Simulation summary

Task: estimate the r2SCAN+rVV10 result for monoclinic Al2AgLiTe2Se2 (space group C2).
Answer: mixing enthalpy with respect to I-42m LiAgAl2Se4 and I-42m LiAgAl2Te4 6.570 meV atom⁻¹

Task: estimate the r²SCAN result for rhombohedral GaInPdBa (space group R3m).
Answer: ab-plane electron-phonon resistivity at 300 K 50.27 uOhm cm, c-axis resistivity due to electron-phonon scattering at 300 K 144.4 uOhm cm, total EPC strength λ 1.214 and electron MFP at 300 K 3.253 nm

Task: estimate the optB88-vdW result for monoclinic WVS2Se2 (space group Cm) (at the lattice parameters of MoWS2Se2).
Answer: electronic DOS in a window of about ±0.2 eV centered on the Fermi energy 0.538 states/eV per atom

Task: estimate the PBEsol+DMFT result for hexagonal Zr2Nb3Sc (space group P-62m) (at the lattice parameters of ScHf3Zr2).
Answer: calculated bandgap energy 0.0 eV